{"formula": "Pt₅Si₂", "sg": "I4/mmm, no. 139", "case": "(107) surface plane", "xc": "r²SCAN", "surface energy [J m-2]": 1.58}